Computed values

Compound & System & Method & Remark & sum of the net atomic Bader charges over the adsorbate [e] & Adsorption-induced vacuum level shift [eV] \\
\hline
SiH$_{2}$Cl$_{2}$ adsorbed at the bare (010) face of β-Ga$_{2}$O$_{3}$ & not dissociated, surface concentration 0.73E14 cm-2 & r2SCAN+rVV10 & the surface is metastable, as it has a lower form; at best metastable, as a reacted form is lower in r2SCAN+rVV10 & 0.24 & -0.12 \\